Computed values

| formula | symmetry | case | method | remark | top zone-centre optical mode [1/cm] |
|---|---|---|---|---|---|
| Pd<sub>3</sub>Se<sub>4</sub> | Fd-3m, cubic | - | HSE12s | without LO-TO splitting | 253 |
| Mg<sub>4</sub>CdS<sub>2</sub>Se<sub>3</sub> | I-4m2, tetragonal | - | PBEsol+D3(BJ) | without LO-TO splitting | 381 |
| AgRuCa<sub>2</sub>O<sub>6</sub> | R3, rhombohedral | - | MACE-MPA-0 (machine-learned potential) | without LO-TO splitting | 641 |
| BiNaKFr | P-3m1, trigonal | - | PBEsol | without LO-TO splitting | 138 |
| C<sub>6</sub>H<sub>15</sub>N<sub>3</sub>O<sub>7</sub> | P2<sub>1</sub>, monoclinic | at 1.5 GPa | HSE06+D3(BJ) | without LO-TO splitting | 3479 |
| WGa<sub>3</sub>Sc<sub>3</sub>O<sub>12</sub> | R3, rhombohedral | - | CHGNet 0.3.0+D3(BJ) (machine-learned potential) | without LO-TO splitting | 824 |
| C<sub>4</sub>F<sub>4</sub>S<sub>3</sub> | P-1, triclinic | - | HSE06+D3(BJ) | without LO-TO splitting | 1581 |
| Pb<sub>2</sub>H<sub>3</sub>I | P-3m1, trigonal | - | PBEsol | without LO-TO splitting | 780 |
| Pd<sub>6</sub>GaTe | P4/mmm, tetragonal | - | PET-OMat-S (machine-learned potential) | without LO-TO splitting | 195 |
| SnAl<sub>5</sub>Sr<sub>4</sub> | Amm2, orthorhombic | - | SevenNet-0 (machine-learned potential) | without LO-TO splitting | 318 |
| SrSn2Te3 | P-3m1 | - | rVV10+SOC | without LO-TO splitting | 136 |
| CTe<sub>2</sub> | Pbcn, orthorhombic | - | PET-MAD-S 1.6+D3(BJ) (machine-learned potential) | without LO-TO splitting | 1097 |
| Cu<sub>3</sub>Au<sub>4</sub>Pt | Pmmm, orthorhombic | - | PBEsol | without LO-TO splitting | 192 |
| MnAg3 | Pm-3m | - | PBEsol | not the ground state; without LO-TO splitting | 185 |
| GaAlLi<sub>2</sub>Se<sub>4</sub> | I-4, tetragonal | - | PBEsol | without LO-TO splitting | 357 |
| RhCuAg<sub>2</sub>Co<sub>2</sub> | C2/m, monoclinic | - | PBEsol | without LO-TO splitting | 262 |